Calculated properties

PBEsol ΔSCF on r2SCAN+rVV10 geometries gives a surface Ta atom (bonded to 5 N and H, and to C of the adsorbate; 0.7 Å below the adsorbate-free surface's top heavy atom) beside intact adsorbed Pt(MeCp)Me3 on distorted, bare (100) slab of cubic TaN (surface coverage 0.65 nm⁻²) (remark: its lab check passed, but had no case like this; the thin slab distorts; the surface is metastable, as it has a lower form; partly dissociated, with a bond stretched by over 18%; the slab is probably too thin, so it may be 0.4 eV off) a core-level Ta 4f7/2 binding-energy shift (relative to the substrate's own line) of -0.02 eV.